{"formula": "W(110) (clean surface)", "xc": "r2SCAN on r2SCAN+rVV10 geometries", "work function [eV]": 4.92}
{"formula": "As substituting for Si at the Σ5 (210)[001] symmetric tilt grain boundary in fluorite NiSi2", "case": "one solute atom per 1.30 nm²", "xc": "r2SCAN meta-GGA", "remark": "not checked against measurements; the cut leaves faces that lie above the crystal's plain ones", "Rice-Wang change in cleavage work per impurity atom (negative when embrittling), impurity left in place on cleavage [eV]": -0.44, "Δ(2γ_int), solute left at its as-cleaved site [J m-2]": -0.05, "free surface segregation energy E_seg (bulk NiSi₂ substitutional reference, solute not moved from its as-cleaved site, exothermic negative) [eV]": -1.14}
{"formula": "gaseous ZrF4(NHMe2)", "case": "name: (dimethylamine)tetrafluorozirconium", "xc": "ωB97M-V//ωB97X-D3(BJ)", "remark": "not checked against measurements; the ion is at best metastable", "anion vertical detachment energy [eV]": 0.92}
{"formula": "211 MAX phase Ta₂AlC", "xc": "r2SCAN meta-GGA", "remark": "not checked against measurements", "open Fermi surface sheets as a percentage of total Fermi surface area [%]": 100}
{"formula": "Li2BaMg2Si2", "sg": "R-3m", "case": "r2SCAN structure", "xc": "r2SCAN meta-GGA", "remark": "its Fermi surface is small, so slight doping could change this greatly; it has a gap, or nearly one, in some functional, so may be no metal", "v_F (Fermi-surface average) [×10⁵ m/s]": 2.74}
{"formula": "AlN(0001), with NH2 on three in four of the top Al atoms and NH3 on the rest", "case": "reaction N-H* + Ru(EtCp)(dmpd) → N-Ru(EtCp)* + Hdmpd (Ru(EtCp)(dmpd) = (2,4-dimethylpentadienyl)(ethylcyclopentadienyl)ruthenium), 1.00 nm² cell", "xc": "HSE06-D3(BJ)//r2SCAN+rVV10", "remark": "not checked against measurements; the polar slab has an unscreened field", "reaction energy from the separated reactants to the separated products [eV]": 0.22}
{"formula": "CH₂CH₂CHCHCH ring adsorbed on Hf/N-terminated HfN(100)", "xc": "rev-vdW-DF2", "remark": "the program warned about an electronic state", "q_ads (Bader) [e]": -0.69, "ΔΦ upon adsorption (1 adsorbate per 1.03 nm²) [eV]": -0.04, "highest-frequency harmonic mode of the adsorbate [cm^-1]": 3072}
{"formula": "amorphous indium gallium zinc oxide with an atomic ratio of In:Ga:Zn = 1:3:2", "case": "Zn atom (with a share of the trapped electrons; neighbours O at 1.92, 1.92 and 1.98 Å; nearest metal Ga at 2.51 Å; 4.36 Å from the defect) at an O vacancy holding one H (charge -1; as H on metal; the missing O was bonded to 2 In, 1 Ga and 1 Zn; nearest metals In at 2.0 Å, In at 2.2 Å, Ga at 2.2 Å, Zn at 2.3 Å and Ga at 3.5 Å)", "xc": "LAK ΔSCF on r2SCAN geometries", "remark": "not checked against measurements; a learned potential made the glass; metals trap two of the electrons, and in HSE06 such forms are almost never as stable as charge +1; without the cell's charged background, about 0.2 eV higher per unit of positive charge", "Zn 2p chemical shift in binding energy, referenced to the average of all Zn sites in the defect-free film [eV]": 0.19}
{"formula": "the gas-phase dissociative electron attachment e⁻ + PbH2 → PbH⁻ + H", "xc": "r2SCAN-D4//ωB97X-D3(BJ)", "remark": "not checked against measurements", "thermodynamic energy threshold E_thr at 0 K [eV]": 1.11}
{"formula": "bare silicon (001) wafer surface, 2×1 reconstructed", "case": "reaction SiH4(g) → SiH3* + H* (dissociative adsorption; SiH3 goes to the As atom and H to the Si atom) at the two atoms of one dimer (bare Si and bare As), lateral cell area of 2.36 nm²", "xc": "r2SCAN+rVV10", "transition-state interatomic distance of the Si–As bond made in the reaction [angstrom]": 2.80, "transition-state interatomic distance of the H–Si bond made in the reaction [angstrom]": 1.59, "TS bond length of the Si–H bond that is cleaved [angstrom]": 1.78, "lower-bound estimate of the transition structure's imaginary frequency [cm^-1]": 256}
{"formula": "Ru(0001)-(2×2)-O (0.25 ML, hcp sites)", "case": "reaction HfCl4 → HfCl3* + Cl*, slab cell with a surface area of 1.01 nm²", "xc": "RPBE//r2SCAN+rVV10", "remark": "r2SCAN+rVV10 missed its lab check on barriers", "barrier height measured from the adsorbed state [eV]": 0.28, "transition-state energy referenced to the reactants at infinite separation [eV]": -0.05}
{"formula": "Al(CH₃)_ad on the NiAl(110) facet terminated by both Al and Ni and already bearing Cl adatoms at an areal density of 7.5 nm⁻²", "case": "lateral cell area: 0.94 nm²", "xc": "rev-vdW-DF2", "q_ads (Bader) [e]": 1.44, "work function change upon adsorption, ΔΦ [eV]": 0.02, "highest-frequency harmonic mode of the adsorbate [cm^-1]": 3029}
{"formula": "Rh_4 on fully CH₃-terminated Si(111) (one CH₃ on each top Si atom)", "case": "minimum-energy configuration found, non-reacted with the surface", "xc": "rev-vdW-DF2", "remark": "the same calculation in r2SCAN+rVV10 missed its lab check; rests on an intact structure that is metastable against reacting with the surface", "per-atom energy with the bulk metal as zero [eV]": 3.05, "per-atom atomization energy of the supported cluster, to free atoms and the bare surface [eV]": 3.06, "energy cost of dividing into two surface-bound clusters with 2 and 2 atoms [eV]": 2.27}
{"formula": "H₃O⁺-assisted hydrolysis of Si(OSiH₃)₂(OH)–OSiH₃ (a cluster mimicking SiO₂) at the Si–O bond in water", "case": "extra explicit waters: 3, etchant: 1 M, mechanism: associative", "xc": "ωB97M-V/SMD//B3LYP-D4", "remark": "this method missed its lab check; probably too high, as the hydronium must stay beside the bond", "electronic energy change on forming the reactant complex from the isolated reactants [kJ/mol]": -36.9, "E_el(TS1, Si-O formation) − E_el(separated reactants) [kJ/mol]": 8.5, "first-intermediate (adduct) electronic energy relative to the free reactants [kJ/mol]": 4.0, "relative electronic energy of TS2 (H transfer, separated reactants as zero) [kJ/mol]": 14.7, "TS3 electronic energy referenced to the free reactants (Si-O bond-breaking and H-transfer step) [kJ/mol]": 20.9, "E_elec(PC) rel. to isolated reactants [kJ/mol]": -20.9}
{"formula": "elementary step c-(CH₂CHCHCHCHCH)* → C₆H₆* + H* over Cu(111)", "xc": "r2SCAN+rVV10//rev-vdW-DF2", "remark": "not checked against measurements", "ΔE_rxn (species adsorbed separately) [eV]": -0.45}
{"formula": "tetragonal PdBi₂", "case": "structure optimized with r2SCAN", "xc": "r2SCAN + spin-orbit coupling", "remark": "without dispersion, so weakly bound layers or chains may lie too far apart; the lattice has imaginary phonons at 295 K in one or more functionals", "product of bulk resistivity and electron mean free path for current along a, with constant mean free path [×10⁻¹⁶ Ω m²]": 14.1, "ρ₀λ product along c (constant mean free path approximation) [×10⁻¹⁶ Ω m²]": 19.9, "resistivity scaling figure of merit ρλ (constant-λ approximation, from orientation-averaged σ) [×10⁻¹⁶ Ω m²]": 15.6}
{"formula": "the aqueous cleavage of the Ti-N bond of Ti(OH)3-NHTi(OH)3 (a cluster model of the oxidised surface of a nitride of Ti) by HF2⁻ with NH4⁺", "case": "3 further explicit waters, etchant at 1 mol/L, its parts already together, a path on which the metal first binds the new group", "xc": "ωB97M-V/C-PCM//B3LYP-D4", "remark": "this method missed its lab check; the metal has fewer neighbors than in many solids, so may react far more easily than its film; the metal may hold too few waters; ωB97M-V's barriers on metals are below measured ones; forms with a further bridge, which can be much lower, were left out", "activation free energy at 25 °C (largest rise from the reactants or any earlier minimum) [kJ/mol]": 37.2, "log10 of the reaction rate per bond in 1/s from the Eyring equation at 25 °C with the preassociated etchant complex at 1 M": 6.3}
{"formula": "gaseous PtF3", "case": "name: platinum trifluoride", "xc": "ωB97X-D3(BJ)", "Hirshfeld charge of the platinum atom [e]": 0.73, "least positive Hirshfeld charge at a single F center [e]": -0.25, "maximum Hirshfeld atomic charge q_max(F) [e]": -0.23, "Hirshfeld spin on Pt": 0.71, "least positive Hirshfeld spin population of any fluorine atom": -0.01, "highest Hirshfeld spin population among the fluorine atoms": 0.15}
{"formula": "gaseous TaCl5(AsH3)", "case": "name: (arsine)pentachlorotantalum", "xc": "ωB97X-D3(BJ)", "shortest centre–ligand Ta–Cl bond distance [angstrom]": 2.270, "maximum centre-to-ligand Ta–Cl distance [angstrom]": 2.334, "Ta–As distance [angstrom]": 2.739, "smallest ∠(As–Ta–Cl) [deg]": 78, "maximum bond angle θ(As-Ta-Cl) [deg]": 177, "narrowest Cl–Ta–Cl angle [deg]": 89}
{"formula": "wurtzite AlN with 8.33% Ca and 8.33% Zr on the cation sublattice", "case": "(0001) film, -1% epitaxial strain, one Al₄₀Ca₄Zr₄N₄₈ SQS supercell", "xc": "r2SCAN+rVV10", "remark": "not checked against measurements", "static dielectric tensor component ε_11 = ε_22 at constant strain (3 ∥ c)": 8.89, "clamped static relative permittivity along the c axis": 11.01}
{"formula": "α-PbO₂-type TiO₂ supercell of 8 formula units with 1 Ti replaced by Zn and another 2 by Sb", "case": "fully optimized lattice, most stable atomic arrangement found", "xc": "HSE06 on r2SCAN+rVV10 geometries", "remark": "the same calculation in r2SCAN+rVV10 missed its lab check; these methods wrongly put other TiO2 phases below rutile; the α-PbO2-type cell's phonons weren't tested", "ΔE_tot w.r.t. the rutile-type phase [meV per formula unit]": -1.0}
{"formula": "amorphous In-Zn-O with In:Zn = 1:3", "case": "O atom (bonded to 1 In and 2 Zn at 1.88 to 2.12 Å), defect-free, melt-quenched sample 2", "xc": "HSE06 on r2SCAN geometries", "remark": "such values missed their lab check; a learned potential made the glass", "oxygen-17 quadrupolar coupling C_Q [MHz]": 3.66}
{"formula": "homogeneous gas reaction in which Ru(C₆H₆) oxidatively adds SiH₂Cl₂ to afford Ru(SiH₂Cl)(C₆H₆)Cl", "xc": "ωB97X-D3(BJ)", "Hirshfeld partial charge on Ru in the reaction product [e]": 0.30}
{"formula": "gas-phase dissociative ionization e⁻ + InCl2(dmp) → InCl2⁺ + dmp + 2 e⁻", "case": "dmp: 3-dimethylaminopropyl", "xc": "r2SCAN-D4//ωB97X-D3(BJ)", "remark": "not checked against measurements", "thermodynamic energy threshold E_thr at 0 K [eV]": 11.48}
{"formula": "ZnO (P63mc) with I on 2.78% of the O sites (1.2×10²¹ cm⁻³)", "case": "periodic array of neutral dopants, at the undoped r2SCAN lattice, no spin-orbit coupling", "xc": "LAK on r2SCAN geometries", "remark": "not checked against measurements", "ε_F − ε_c for rigid undoped-host bands at matched electron concentration [eV]": 1.181, "electronic density of states at E_F from the undoped band structure, rigidly filled with the same number of conduction electrons [per eV per cm³]": 2e+21}
{"formula": "the gas-phase reaction MoCpH(CO)3 → MoH(CO)3 + Cp", "xc": "PBE0-D3(BJ)", "remark": "not checked against measurements", "BDE at 298 K [kJ/mol]": 484.1, "ΔS_rxn at 298 K and 1 bar [J/(mol K)]": 213}
{"formula": "the aqueous cleavage of the Si-N bond of Si(NH2)2F-NHSiH3 (a cluster model of silicon nitride) by H3PO4", "case": "no further explicit waters, etchant at 1 mol/L, associative path", "xc": "r2SCAN-D4/SMD//B3LYP-D4", "remark": "this method missed its lab check; the change with temperature is unreliable; probably overstates the barrier, as another protonated group would leave first; ωB97M-V's Si-N barriers are far below those from measured etch rates", "log10 of the per-bond transition state theory rate in s⁻¹ at 80 °C in 1 M etchant": 5.1, "log10 of the per-bond transition state theory rate in s⁻¹ at 160 °C in 1 M etchant": 6.7}
{"formula": "a-WO₃ surface (4.1 OH nm⁻²) representing the native oxide of tungsten", "case": "reaction O-H* + MoO2Cl2 → O-MoO2Cl* + HCl at a full inhibitor layer of ethanol (bound by EtOH + OH* → C2H5O* + H2O; 3.4 per nm²), less one molecule per cell,, surface cell area 1.46 nm², p = 10 Pa", "xc": "transition-state theory on ωB97M-V//r2SCAN+rVV10", "remark": "not checked against measurements; from a constrained structure, not a true saddle; one patch of a glass that a learned potential made; with estimated vibrations", "log10(r_net / s⁻¹) per site at 250 °C, competing reactions neglected": -2.7, "log10(r_net / s⁻¹) per site at 400 °C, competing reactions neglected": -2.3, "log10(r_net / s⁻¹) per site at 550 °C, competing reactions neglected": -2.0}
{"formula": "a-Hf₂Si₂O₅N₂", "case": "reaction Si-O + H2O → Si-OH + H-O of one molecule with one Si-O bond, one site selected for a low-lying transition state and product, d(Si–O) = 1.62 Å, ∠Si–O–Si = 132°, attacked Si with 3 O and 1 N neighbors, leaving O with 2 Si", "xc": "PBE0-D3(BJ) on r2SCAN+rVV10 geometries", "remark": "barely checked against measurements; a learned potential made the glass; other bonds change too; probably about 0.2 eV too low, to judge by coupled cluster on molecules; the search is unsure in glasses with a metal; includes the molecule's move from another atom, where it may react more easily", "reaction barrier measured from the molecule's most stable state beside the bond [eV]": 1.74}
{"formula": "the gas-phase reaction PH2(tBu) + H2O → PH(tBu)(OH) + H2", "xc": "ωB97M(2)//PBE0-D3(BJ)", "remark": "not checked against measurements", "ΔrH(298 K) [kJ/mol]": 7.9}
{"formula": "polar dissociation of an isolated ReO₂Br molecule to ReO₂⁺ and Br⁻ by electron impact", "xc": "CCSD(T)//ωB97X-D3(BJ)", "remark": "not checked against measurements; some of this molecule's thresholds have a large triples correction; a ground state's spin is unsure", "thermodynamic energy threshold E_thr at 0 K [eV]": 10.07}
{"formula": "a-Si₃N₄ surface bearing 4.3 NH₂ groups and 4.3 NH groups per nm²", "case": "inhibitor layer of acetic acid (bound by AcOH + NH2* → C2H3O2* + NH3), slab cell with a surface area of 1.16 nm²", "xc": "HSE06-D3(BJ)//r2SCAN+rVV10", "remark": "r2SCAN+rVV10 missed its lab check on layers' densities and losses; one patch of a glass that a learned potential made; the slab has a lower form", "incremental reaction energy per molecule from 0 to 0.9 molecules per nm² [eV]": -0.70, "incremental reaction energy per molecule from 0.9 to 1.7 molecules per nm² [eV]": -0.55, "incremental reaction energy per molecule from 1.7 to 2.6 molecules per nm² [eV]": -0.45, "incremental reaction energy per molecule from 2.6 to 3.4 molecules per nm² [eV]": -0.47, "incremental reaction energy per molecule from 3.4 to 4.3 molecules per nm² [eV]": -0.37}